Calculated properties

an extra O atom in amorphous Ta75Si25, mean over cells by r2SCAN on a learned potential's geometries (remark: a learned potential made the glass; too high, as those sites weren't relaxed in DFT) -> median energy of its other sites above the most stable 1.82 eV
one boron atom introduced into the amorphous Ta₂N structure, mean over cells by r2SCAN on a learned potential's geometries (remark: a learned potential made the glass; too high, as those sites weren't relaxed in DFT) -> median energy of its other sites above the most stable 2.65 eV